low-density a-InGaZnO4 (ρ = 5.24 g/cm³), Zn atom (with a share of the trapped electrons; neighbours O at 1.99, 2.03 and 2.12 Å; nearest metal Ga at 2.46 Å; 4.63 Å from the defect) at interstitial H (charge -1; as a hydroxyl; nearest metals In at 2.6 Å, In at 2.6 Å, Ga at 2.7 Å, Ga at 2.8 Å and In at 2.8 Å) by r²SCAN ΔSCF (remark: not checked against measurements; a learned potential made the glass; metals trap two of the electrons, and in HSE06 such forms are almost never as stable as charge +1; without the cell's charged background, about 0.2 eV higher per unit of positive charge) -> core-level Zn 2p binding-energy shift (relative to its element's mean in the defect-free film) -0.02 eV